We ran optB88-vdW on Hf5TiMo2N4 [C2] and found that its density of states N(E) averaged over approximately EF ± 0.4 eV is 0.566 states/eV per atom.
When Cu substituting for Fe (next to 8 Co and 4 Pt) in Fe2Co3Pt3 [P-4m2] (25% Cu) is calculated with DFT-r2SCAN, the density of states N(E) averaged over approximately EF ± 0.4 eV is 0.609 states/eV per atom, the DOS spin polarization near EF is -53.65 %, the net μ_spin per cell is 22.9 μ_B and the maximum site-projected spin moment is 3.271 μ_B.
We ran DFT-PBEsol on TaWMo2N4 [P3m1] and found that its density of states N(E) averaged over approximately EF ± 0.4 eV is 0.348 states/eV per atom.
We ran PBE+D3(BJ) on trigonal SrCa3Mg8 [P3m1, #156] (remark: doubtful) and found that its density of states N(E) averaged over approximately EF ± 0.4 eV is 0.735 states/eV per atom.
We ran DFT (LDA) on rhombohedral HgZnSeTe [R3m, #160] (remark: doubtful) and found that its density of states N(E) averaged over approximately EF ± 0.4 eV is 0.055 states/eV per atom.
We ran DFT-PBEsol on orthorhombic RuIr2NiSi8 [Cmmm, #65] and found that its density of states N(E) averaged over approximately EF ± 0.4 eV is 0.363 states/eV per atom.
When the P_S defect (next to 2 Nb and 1 Ti) in orthorhombic TiNbS4 [Cmmm, #65] (on 1 of 16 sublattice sites) is calculated with DFT-r2SCAN, the density of states N(E) averaged over approximately EF ± 0.4 eV is 0.322 states/eV per atom.
When the Al_Si defect in orthorhombic HfMoSi [Pnma, #62] (12.5% Al doping) is calculated with DFT-PBEsol, the density of states N(E) averaged over approximately EF ± 0.4 eV is 0.390 states/eV per atom.
We ran DFT-r2SCAN on TiVW2O10 [Pmm2] (remark: doubtful) and found that its density of states N(E) averaged over approximately EF ± 0.4 eV is 0.155 states/eV per atom and its DOS spin polarization near EF is 64.99 %.
We ran DFT-r2SCAN on the V_Rh^{0} defect in hexagonal RhCo [P-6m2, #187] (+2% biaxial strain in the (0001) plane, 36-atom supercell) and found that its density of states N(E) averaged over approximately EF ± 0.4 eV is 0.875 states/eV per atom, its DOS spin polarization near EF is -45.07 %, its net μ_spin per cell is 49.4 μ_B and its maximum site-projected spin moment is 2.181 μ_B.
When tetragonal HfZrTi2N4 [I-4m2, #119] is calculated with r²SCAN+SOC, the density of states N(E) averaged over approximately EF ± 0.4 eV is 0.399 states/eV per atom.
We ran revPBE on a neutral Ti-on-V antisite (site 1 of 2) in TiV3O8 [Cmmm] (24-atom cell) and found that its density of states N(E) averaged over approximately EF ± 0.4 eV is 0.374 states/eV per atom, its DOS spin polarization near EF is 90.48 %, its net μ_spin per cell is 5 μ_B and its maximum site-projected spin moment is 1.044 μ_B.